Computed values

## Ga3AsSb2 [I-4m2], neutral Sb-on-Ga antisite (next to 4 Sb), 30-atom cell, from the pure elements
DFT-PBEsol results
formation energy E_f: 1.87 eV

## TaMoS2Te2 [P-6m2], neutral S vacancy, 24-atom cell, from the pure elements
PBE+D3(BJ) results
formation energy E_f: 3.40 eV

## BAlAsSb [Pmm2], neutral B vacancy, 32-atom cell, from the pure elements
DFT-PBE results
remark: doubtful: it includes the strain energy of another functional's geometry
formation energy E_f: -0.73 eV

## Al₂InSb₃ [No. 1], neutral In vacancy (V(In)) (site 2 of 2), 24-atom supercell, referenced to the pure elements
PBE+D3(BJ) results
remark: doubtful: it includes the strain energy of another functional's geometry
formation energy E_f: 2.29 eV